Q: What does HSE06 give for C$_{7}$H$_{2}$N$_{4}$O$_{4}$ (P2$_{1}$/c, no. 14)?
A: The calculated minimum direct band gap is 2.23 eV and the calculated band-gap energy (incl. SOC) is 2.19 eV.